First-principles data

With r²SCAN+rVV10//rev-vdW-DF2, we obtain for the reaction Rh(EtCp)(CO)2* → Rh(cyclo[C(CHCH3)CHCHCHCH])(CO)2* + H* on Rh(111) precovered with 5.7 NH per nm² (1.57 nm² surface supercell) (remark: the same calculation in rev-vdW-DF2 missed its lab check on clean surfaces' barriers; the slab's lower magnetic state isn't used) an activation barrier from the adsorbed reactant of 0.74 eV, an energy of the transition state relative to the gas-phase reactant of -2.26 eV and an energy of the transition state less that on the clean surface, both relative to the gas of 1.13 eV.
With LDA, we obtain for Li and Ta co-doped wurtzite GaN (16.7% and 16.7% of cation sites, respectively) (no applied stress, one SQS realization with cell contents Ga$_{32}$Li$_8$Ta$_8$N$_{48}$, uniformly poled (one domain)) (remark: not checked against measurements; the gap is narrow, which makes responses unsure; functionals disagree widely) a piezoelectric constant e33 of 1.47 C/m².
Calculations on one impact of a neutral 50 eV Ar atom on hydroxylated monoclinic HfO$_2$ ($\bar{1}$11) with terminal and bridging OH densities of 2.3 and 2.3 nm⁻², after substitution of F for OH at 4.6 nm⁻² (0° incidence (along the normal), aimed 0.1 Å from the top Hf atom, passing an F 0.6 Å above the top at 1.88 Å and an Hf 0.4 Å below the top at 0.10 Å, slab temperature 0 K) with r²SCAN+rVV10 on r²SCAN geometries (remark: not checked against measurements; the pseudopotentials make the closest collision's repulsion too high; one trajectory, not a mean; too near zero to tell its sign) yield a lasting energy change (of the relaxed slab and whatever left it, at rest, over the untouched slab and the free projectile) of 0.05 eV.
Calculations on a Ni interstitial in Si$_2$CN$_4$ (space group Aea2) with r²SCAN with HSE06 band edges (remark: a lower state may be missing) yield a highest stable charge of 2 e.
Calculations on gaseous styrene with G0W0@ωB97X-D3(BJ)//ωB97X-D3(BJ) yield a binding energy of occupied level 1 (counted from the highest, with levels of like energy grouped) of 8.6 eV, a binding energy of occupied level 2 (counted from the highest, with levels of like energy grouped) of 9.3 eV, a binding energy of occupied level 3 (counted from the highest, with levels of like energy grouped) of 10.8 eV, a binding energy of occupied level 4 (counted from the highest, with levels of like energy grouped) of 12.2 eV, a binding energy of occupied level 5 (counted from the highest, with levels of like energy grouped) of 12.8 eV and a binding energy of occupied level 6 (counted from the highest, with levels of like energy grouped) of 13.2 eV.
With r²SCAN+rVV10 on r²SCAN geometries, we obtain for interstitial Rh in amorphous Sc$_2$O$_3$ (E$_F$ = E$_{CBM}$ − E$_g$/2) (remark: not checked against measurements; a learned potential made the glass) a most stable charge state of 1 e.
Calculations on an O atom (bonded to 2 In and 2 Ga; 3.56 Å from the defect) at an O vacancy (charge 0; the missing O was bonded to 3 In; nearest metals In at 1.5 Å, In at 2.2 Å, In at 2.6 Å, In at 3.5 Å and Zn at 3.5 Å) in amorphous In-Ga-Zn-O (In:Ga:Zn = 5:1:6) with LAK on r²SCAN geometries (remark: such values missed their lab check; a learned potential made the glass; includes a lasting rearrangement of the glass) yield a quadrupole coupling C_Q of ¹⁷O of 3.33 MHz.
With PBEsol ΔSCF on r²SCAN+rVV10 geometries, we obtain for an S atom (in C8H19MoN2S; bonded to H and Mo; accepting an H bond from O) of the adsorbed product of the step O-Mo(NtBu)2(NMe2)* + H2S → O-Mo(NtBu)2(SH)* + HNMe2 (earlier: Mo(NtBu)2(NMe2)2 binds at O-H and loses NMe2 as HNMe2) on (101)-oriented α-cristobalite SiO$_2$ with a single-silanol surface concentration of 4.9 × 10¹⁴ cm⁻² (θ = 0.61 nm⁻²) (remark: not checked against measurements; the product may have lower forms) a core-level S 2p3/2 binding-energy shift (relative to S bonded to 2 H in gaseous H2S) of -2.03 eV.
With PBEsol ΔSCF on r²SCAN+rVV10 geometries, we obtain for a C atom (bonded to 3 H and N; one of 2 alike) of intact adsorbed SiMe3(NMe2) on bare Si0.5Ge0.5(100), with buckled dimers (p(2×2)) (coverage 0.82 per nm²) (remark: its lab check passed, but had no case like this; one random arrangement of the alloy) a core-level C 1s binding energy (from the vacuum level of the adsorbate-free surface, calibrated to one measured line) of 290.92 eV.
With r²SCAN+rVV10, we obtain for Zr-site co-substituted SrZrO$_3$ perovskite (1 Ga + 1 Ta, 8-f.u. cell) (lowest in energy of the arrangements tried, relaxed to σ$_{ij}$ = 0, P$\bar{1}$ space group) (remark: not checked against measurements) a share of O in the valence band edge of 0.96, a share of Zr in the conduction band edge of 0.45, a share of Ta in the conduction band edge of 0.42 and a share of O in the conduction band edge of 0.08.
With rev-vdW-DF2, we obtain for CH3C(C)O adsorbed on Si-terminated MnP-type RhSi(011) (axes b < a < c) precovered with 15.2 Si per nm² (1.58 nm² cell) (remark: the surface itself rearranges) a net Bader charge on the adsorbate of -2.14 e, a work function change on adsorption of -0.18 eV and a highest harmonic wavenumber of the adsorbate of 3031 cm-1.
With RPBE on rescaled PBEsol geometries, we obtain for the (4 3 $\bar{1}$) surface plane of WSi$_2$ (C11b-type, unreconstructed (110)-vicinal step, edge termination ranked 2nd in PBEsol energy at mid-range chemical potentials (halfway between the pure-element limits), lowest-coordinated site Si with CN = 5, +1 Si per step period vs. crystal plus terraces) (remark: not checked against measurements) a surface energy (chemical potentials midway between the pure elements' limits) of 2.21 J/m2.
Calculations on a complex of Sc substituting for Si and F substituting for C in 4H-SiC (space group P6$_3$mc) (4H polytype, charge +2, on the C site with 4 Si at 1.88 to 1.90 Å and the Si site with 4 C at 1.88 to 1.89 Å, atom: C with 3 Si at 1.83 to 1.84 Å and 1 Sc at 2.08 Å, 2.1 Å from the defect) with r²SCAN ΔSCF (remark: such values missed their lab check) yield a core-level C 1s binding-energy shift (relative to the same site in the perfect crystal) of -0.24 eV, a core-level C 1s binding-energy shift (relative to the mean over C's sites in the perfect crystal) of -0.27 eV, an initial-state part of the C 1s shift (relative to the same site in the perfect crystal) of -0.17 eV and a final-state (screening) part of the C 1s shift (relative to the same site in the perfect crystal) of -0.07 eV.
With RPBE//r²SCAN+rVV10, we obtain for initially clean monoclinic ZrO$_2$($\bar{1}$11) with 3.0 HF per nm² adsorbed (surface unit cell of 1.33 nm²) (remark: a rebuilt layer, which a real surface needn't reach) a shift of the vacuum level from the unmodified surface (against the potential deep in the slab) of -0.18 eV.
Calculations on Au substituting for Ti in rutile TiO$_2$ (space group P4$_2$/mnm) (μ$_{tot}$(q = +1) = 0 μB, μ$_{tot}$(q = 0) = 1 μB) with DD-r²SCAN (remark: one charge is never the lowest (negative U); depends on the cell's size; the host also self-traps holes; a lower state was found; such values missed their lab check) yield an emission width at 0 K (hole capture at charge 0) of 0.53 eV.
With r²SCAN+rVV10//rev-vdW-DF2, we obtain for the reaction Pt(CH2CHCH2)2(g) + 1/2 O2(g) → Pt(s) + 2 CH2CCH2(g) + H2O(g) (remark: this method missed its lab check, putting depositions too far uphill) an electronic reaction energy of -0.45 eV, a reaction free energy with each gas at 1 bar (200 °C) of -1.83 eV, a reaction free energy with each gas at 1 bar (300 °C) of -2.09 eV and a reaction free energy with each gas at 1 bar (400 °C) of -2.35 eV.
With RPBE, we obtain for Si migration along a Σ3 [1$\bar{1}$0](112) symmetric tilt boundary of bcc-Mo (remark: the same calculation in r2SCAN missed its lab check) an energy of the substitutional Si above the most stable state of Si there of 0.00 eV, an energy of the pair of substitutional Si and a vacancy on Mo sites above the most stable state of Si there of 2.29 eV and an energy of the Si interstitial or interstitialcy above the most stable state of Si there of 3.34 eV.
Calculations on an ordered monolayer of C6H6O (R-OH → RO* + H*, R = phenyl, H* on a surface anion) on bare tetragonal SrTiO3(001), SrO-ended (coverage 3.3 molecules nm⁻², 1 per surface cell) with rev-vdW-DF2 (remark: this kind of calculation missed its lab check; such tilts were far too large) yield a tilt of the tails from the surface normal of 47 degrees.
With r²SCAN+rVV10, we obtain for Ho-doped tetragonal (P42/nmc) HfO$_2$ with Ho on 6.25% of cation sites and compensating vacancies on 1.56% of O sites (σ = 0, single SQS configuration, Hf$_{30}$Ho$_2$O$_{63}$) a mean Bader charge of Ho of 2.22 e, a mean Bader charge of Hf of 2.74 e and a mean Bader charge of O of -1.37 e.
Calculations on an O atom (bonded to 1 In, 1 Ga and 1 Zn; 3.98 Å from the defect) at interstitial H (charge +1; as a hydroxyl; nearest metals Zn at 2.4 Å, In at 2.7 Å, In at 2.7 Å, Zn at 2.9 Å and Zn at 3.0 Å) in amorphous In-Ga-Zn-O (In:Ga:Zn = 2:1:3) with LAK on r²SCAN geometries (remark: such values missed their lab check; a learned potential made the glass) yield a quadrupole coupling C_Q of ¹⁷O of 4.30 MHz.
With PBEsol, we obtain for a complex of a vacancy on the Zn sublattice and Be substituting for Zn in wurtzite ZnO (space group P6$_3$mc) (in the most stable geometry along its diffusion pathway) (remark: a rival form or path lies close; not checked against measurements) a lowest principal value of the elastic dipole (positive if it expands the crystal) (charge -2, Fermi level at the valence band top) of -12.0 eV, a middle principal value of the elastic dipole (positive if it expands the crystal) (charge -2, Fermi level at the valence band top) of -11.6 eV and a highest principal value of the elastic dipole (positive if it expands the crystal) (charge -2, Fermi level at the valence band top) of -9.1 eV.
Calculations on gaseous Te(OH)(OtBu) (name: (tert-butoxo)(hydroxo)tellurium) with binary-encounter-Bethe (BEB) theory on Hartree-Fock orbitals with an ωB97M-V threshold (remark: not checked against measurements) yield a total electron-impact ionization cross section at 70 eV of 17.9 Å², a total electron-impact ionization cross section at 100 eV of 17.6 Å², a total electron-impact ionization cross section at 200 eV of 14.0 Å², a total electron-impact ionization cross section at 500 eV of 8.29 Å² and a total electron-impact ionization cross section at 1000 eV of 5.04 Å².
Calculations on an O atom (bonded to 1 In and 2 Ga at 1.83 to 2.24 Å) (the higher in coupling of 2 such) in amorphous indium gallium oxide with an atomic In:Ga ratio of 1:1 (undefected host, quenched structure no. 7) with r²SCAN with semicore states (remark: such values missed their lab check; a learned potential made the glass) yield a quadrupole coupling C_Q of ¹⁷O of 5.38 MHz.
Calculations on a freestanding 0.75 nm (100) film of AlOs (space group Pm$\bar{3}$m) (5 atomic layers, symmetric Al termination) with RPBE on rescaled r²SCAN geometries (remark: this method missed its lab check on elements' work functions) yield a work function of 2.99 eV.